Pt4GeSi3 in No. 6, +2.4% uniaxial strain along [100], other dimensions held by PBE => DOS within ~0.2 eV of E_F 0.247 states/eV per atom, energy relative to the unstrained structure 6.560 meV atom⁻¹, axial stress under uniaxial loading (tensile positive) 5.167 GPa
SrZrZn4Si4 in No. 99 by PBEsol (remark: doubtful) => DOS within ~0.2 eV of E_F 0.302 states/eV per atom
CuSbCl2I2 in No. 156 by r2SCAN+D4 => DOS within ~0.2 eV of E_F 0.644 states/eV per atom
PtPdGeSi in No. 11, -1% biaxial strain in the (100) plane by optB88-vdW => DOS within ~0.2 eV of E_F 0.271 states/eV per atom, energy relative to the unstrained structure 1.597 meV atom⁻¹, mean in-plane stress (negative in compression) -1.729 GPa
Co3NiGe4 in No. 146, -0.8% biaxial strain in the (0001) plane by PBE (remark: doubtful: the k-mesh, or the interpolation on it, may be too coarse) => DOS within ~0.2 eV of E_F 0.435 states/eV per atom
rock-salt VC in Fm-3m by LDA => DOS within ~0.2 eV of E_F 0.572 states/eV per atom, average electron speed at the Fermi level 4.619 10⁵ m/s
SrPbRu2O6 in No. 38, +0.8% biaxial strain in the (001) plane by PBE => DOS within ~0.2 eV of E_F 0.537 states/eV per atom
PbGa in I-4m2 by WC => DOS within ~0.2 eV of E_F 0.594 states/eV per atom, average electron speed at the Fermi level 10.20 10⁵ m/s
IrRu2NiAl4 in No. 25 by PBEsol => DOS within ~0.2 eV of E_F 0.215 states/eV per atom
InB2As3 in No. 42 by rVV10 => DOS within ~0.2 eV of E_F 0.086 states/eV per atom
Na2InAlCl6 in P4/mmm by PBE => DOS within ~0.2 eV of E_F 0.144 states/eV per atom
rutile WO2 in P42/mnm by AM05 => DOS within ~0.2 eV of E_F 0.291 states/eV per atom